Calculated properties

DFT (r2SCAN) run on tetragonal La2HfN2Te2 in I4/mmm, no. 139 finished: mean Bader effective charge Q_B of La = 1.81 e, mean Bader effective charge Q_B of Hf = 2.24 e, mean Bader effective charge Q_B of N = -1.80 e, mean Bader effective charge Q_B of Te = -1.13 e
DFT (r2SCAN) run on Pd6Sn2S in P-62m finished: mean Bader effective charge Q_B of Pd = -0.17 e, mean Bader effective charge Q_B of Sn = 0.74 e, mean Bader effective charge Q_B of S = -0.45 e
DFT (r2SCAN) run on hexagonal PbTaSe2 in P-6m2, no. 187 finished: mean Bader effective charge Q_B of Pb = 0.32 e, mean Bader effective charge Q_B of Ta = 1.53 e, mean Bader effective charge Q_B of Se = -0.92 e
DFT (r2SCAN) run on TiCrGe in I4/mmm finished: mean Bader effective charge Q_B of Ti = 1.28 e, mean Bader effective charge Q_B of Cr = 0.33 e, mean Bader effective charge Q_B of Ge = -1.61 e
DFT (r2SCAN) run on BaAg3Sn in Imma finished: mean Bader effective charge Q_B of Ba = 1.33 e, mean Bader effective charge Q_B of Ag = -0.36 e, mean Bader effective charge Q_B of Sn = -0.27 e
DFT (r2SCAN) run on tetragonal TiNb7 in I4/mmm, no. 139 finished: mean Bader effective charge Q_B of Ti = 0.92 e, mean Bader effective charge Q_B of Nb = -0.13 e
DFT (r2SCAN) run on LaSF in Pnma finished: mean Bader effective charge Q_B of La = 2.11 e, mean Bader effective charge Q_B of S = -1.29 e, mean Bader effective charge Q_B of F = -0.82 e
r2SCAN+rVV10 run on monoclinic Ba11Cd8Bi14 in C2/m, no. 12 finished: mean Bader effective charge Q_B of Ba = 1.28 e, mean Bader effective charge Q_B of Cd = 0.08 e, mean Bader effective charge Q_B of Bi = -1.05 e
DFT (r2SCAN) run on hexagonal Ag2AuV3S6 in P-62m, no. 189 finished: mean Bader effective charge Q_B of Ag = 0.35 e, mean Bader effective charge Q_B of Au = 0.06 e, mean Bader effective charge Q_B of V = 1.43 e, mean Bader effective charge Q_B of S = -0.84 e
r2SCAN+U run on orthorhombic Sr2VMoO6 in Cmmm, no. 65 finished: mean Bader effective charge Q_B of Sr = 1.64 e, mean Bader effective charge Q_B of V = 2.18 e, mean Bader effective charge Q_B of Mo = 2.38 e, mean Bader effective charge Q_B of O = -1.31 e
r2SCAN+U+rVV10 run on monoclinic Rb2TlVCl6 in P21/m, no. 11 finished: mean Bader effective charge Q_B of Rb = 0.88 e, mean Bader effective charge Q_B of Tl = 0.75 e, mean Bader effective charge Q_B of V = 1.79 e, mean Bader effective charge Q_B of Cl = -0.72 e
DFT (r2SCAN) run on CaAu4ZnGa2 in R-3m finished: mean Bader effective charge Q_B of Ca = 1.46 e, mean Bader effective charge Q_B of Au = -0.77 e, mean Bader effective charge Q_B of Zn = 0.65 e, mean Bader effective charge Q_B of Ga = 0.48 e
r2SCAN+rVV10 run on rhombohedral Ba10N5Cl4F in R-3m, no. 166 finished: mean Bader effective charge Q_B of Ba = 1.36 e, mean Bader effective charge Q_B of N = -1.86 e, mean Bader effective charge Q_B of Cl = -0.85 e, mean Bader effective charge Q_B of F = -0.90 e
r2SCAN+U run on triclinic SrCo(CO3)2 in P-1, no. 2 finished: mean Bader effective charge Q_B of Sr = 1.71 e, mean Bader effective charge Q_B of Co = 1.51 e, mean Bader effective charge Q_B of C = 2.36 e, mean Bader effective charge Q_B of O = -1.32 e
DFT (r2SCAN) run on LaCuPb in P63/mmc finished: mean Bader effective charge Q_B of La = 1.52 e, mean Bader effective charge Q_B of Cu = -0.40 e, mean Bader effective charge Q_B of Pb = -1.13 e
DFT (r2SCAN) run on orthorhombic YSc3Pd2 in Pmc21, no. 26 finished: mean Bader effective charge Q_B of Y = 1.45 e, mean Bader effective charge Q_B of Sc = 1.39 e, mean Bader effective charge Q_B of Pd = -2.81 e
DFT (r2SCAN) run on monoclinic Ba2Pt3O8 in C2/m, no. 12 finished: mean Bader effective charge Q_B of Ba = 1.62 e, mean Bader effective charge Q_B of Pt = 1.56 e, mean Bader effective charge Q_B of O = -0.99 e
DFT (r2SCAN) run on monoclinic Ca8Pd2Sb in C2/m, no. 12 finished: mean Bader effective charge Q_B of Ca = 1.14 e, mean Bader effective charge Q_B of Pd = -3.34 e, mean Bader effective charge Q_B of Sb = -2.43 e
DFT (r2SCAN) run on Hf2ZrNiCu2Ga3 in Amm2 finished: mean Bader effective charge Q_B of Hf = 1.55 e, mean Bader effective charge Q_B of Zr = 1.53 e, mean Bader effective charge Q_B of Ni = -0.99 e, mean Bader effective charge Q_B of Cu = -1.29 e, mean Bader effective charge Q_B of Ga = -0.36 e
DFT (r2SCAN) run on orthorhombic Zr2TiAg2 in Cmmm, no. 65 finished: mean Bader effective charge Q_B of Zr = 0.28 e, mean Bader effective charge Q_B of Ti = 0.43 e, mean Bader effective charge Q_B of Ag = -0.50 e
DFT (r2SCAN) run on monoclinic Nb5V5Si6 in Pm, no. 6 finished: mean Bader effective charge Q_B of Nb = 0.76 e, mean Bader effective charge Q_B of V = 0.80 e, mean Bader effective charge Q_B of Si = -1.30 e
DFT (r2SCAN) run on tetragonal Au2MnAl in P4/mmm, no. 123 finished: mean Bader effective charge Q_B of Au = -1.32 e, mean Bader effective charge Q_B of Mn = 0.96 e, mean Bader effective charge Q_B of Al = 1.69 e
DFT (r2SCAN) run on monoclinic K2C2O4·H2O in C2/c, no. 15 finished: mean Bader effective charge Q_B of K = 0.88 e, mean Bader effective charge Q_B of H = 0.63 e, mean Bader effective charge Q_B of C = 1.72 e, mean Bader effective charge Q_B of O = -1.29 e
DFT (r2SCAN) run on rhombohedral MgZrTi3S8 in R-3m, no. 166 finished: mean Bader effective charge Q_B of Mg = 1.71 e, mean Bader effective charge Q_B of Zr = 2.11 e, mean Bader effective charge Q_B of Ti = 1.80 e, mean Bader effective charge Q_B of S = -1.15 e